Calculated properties

| Compound | Space group | Case | Method | Nearest-neighbour As–Ge distance, charge state +1 [angstrom] | Nearest-neighbour As–Ge distance, charge state 0 [angstrom] | Nearest-neighbour As–Si distance, charge state -1 [angstrom] |
|---|---|---|---|---|---|---|
| zinc-blende GeSi | F-43m | interstitial As | DFT-r2SCAN | 2.42 | 2.33 | 2.21 |